First-principles data

Formula, Case, Functional, Remark, Result
hydroxylated α-cristobalite SiO2(101) with 4.9 single silanols per nm², "reaction O-Mo(NtBu)2(NMe2)* + H2S → O-Mo(NtBu)2(SH)* + HNMe2 (co-reactant's ligand exchange; following O-H* + Mo(NtBu)2(NMe2)2 → O-Mo(NtBu)2(NMe2)* + HNMe2; the grafted Mo is bonded to one O of the surface), in-plane supercell area 1.63 nm²", RPBE//r2SCAN+rVV10, r2SCAN+rVV10 missed its lab check on barriers, "activation energy referenced to an intermediate 0.13 eV; transition state energy with respect to the isolated reactants 0.30 eV; activation energy of the reverse reaction starting from an intermediate 0.09 eV; maximum uphill energy along the full pathway through desorption, from any state to any later one 0.46 eV"
chlorine-passivated silicon (001) 2×1 surface having SB steps with rebonded edge atoms, "reaction GeH4(g) + Cl* → H* + GeH3Cl(g) (exchange with a surface group; the two bonds swap partners) at a surface Si atom that is rebonded to a step, in-plane supercell area 4.73 nm²", r2SCAN+rVV10, not checked against measurements, "surface reaction barrier from the adsorbed reactant, E_act 1.65 eV; transition state energy with respect to the isolated reactants 1.40 eV; activation energy of the reverse reaction starting from the adsorbed products 1.30 eV; maximum uphill energy along the full pathway through desorption, from any state to any later one 1.65 eV"